DFT results

Pt(MeCp)Me3 adsorbed on 4H-SiC(0001), with one OH on each top Si atom, coverage 1.02 per nm², intact by r2SCAN+rVV10 (remark: not checked against measurements; an idealized termination) → adsorption energy E_ads (negative = exothermic) -0.63 eV
hexafluorobutadiene adsorbed on bare monoclinic HfO2(-111), associative (non-dissociative) adsorption at 0.76 nm⁻² by ωB97M-V//r2SCAN+rVV10 (remark: not checked against measurements; at best metastable, as a reacted form is lower in r2SCAN+rVV10) → adsorption energy E_ads (negative = exothermic) -2.19 eV
trisilylamine adsorbed on hydroxylated rutile SnO2(110), with 4.7 terminal OH and 4.7 bridging OH per nm², coverage 0.78 per nm², intact by HSE06-D3//r2SCAN+rVV10 (remark: not checked against measurements; depends on the slab's thickness; at best metastable, as a reacted form is lower in r2SCAN+rVV10) → adsorption energy E_ads (negative = exothermic) -0.65 eV
MoO₂Cl₂* on β-Ga₂O₃(010) fluorinated with 2.9 on-top and 8.7 bridging F per nm², associative (non-dissociative) adsorption at 0.73 nm⁻² by r2SCAN+rVV10 (remark: not checked against measurements; the surface is metastable, as it has a lower form) → adsorption energy E_ads (negative = exothermic) -1.75 eV
α-cristobalite SiO₂(101) (4.9 single silanols per nm²) with adsorbed COF₂, associative (non-dissociative) adsorption at 0.61 nm⁻² by r2SCAN+rVV10 (remark: this method missed its lab check; at best metastable, as a reacted form is lower in r2SCAN+rVV10) → adsorption energy E_ads (negative = exothermic) -0.47 eV
SiH₃(NiPr₂) on NH₂/H-terminated Si(100)-(2×1), one of each per dimer, with the NH₂ groups all on one side of the dimer row, associative (non-dissociative) adsorption at 0.85 nm⁻² by rev-vdW-DF2//r2SCAN+rVV10 (remark: not checked against measurements) → adsorption energy E_ads (negative = exothermic) -0.47 eV
SnCl₄-adsorbed hydroxylated m-ZrO₂ (-111) surface, 4.5 bridging OH groups/nm², associative (non-dissociative) adsorption at 0.75 nm⁻² by HSE06-D3//r2SCAN+rVV10 (remark: not checked against measurements; a bond of the surface opens) → adsorption energy E_ads (negative = exothermic) -3.02 eV
SiH3(NMe2) adsorbed on Ge(100)-(2×1), with one OH and one H on each dimer, and every OH on the same side of the row, associative (non-dissociative) adsorption at 0.78 nm⁻² by ωB97M-V//r2SCAN+rVV10 (remark: not checked against measurements; at best metastable, as a reacted form is lower in r2SCAN+rVV10) → adsorption energy E_ads (negative = exothermic) -0.62 eV